DFT results

The (11-20) surface of GaAl4Sb5 in R3m (6.6 Å film) was studied in GGA-PBE, where its electron affinity equals 4.77 eV. Within DFT-LDA, a (001) slab of C54 TiSi2 in Fddd, no. 70 (4.3 Å thin film) is found to have a surface energy of 2.26 J/m2.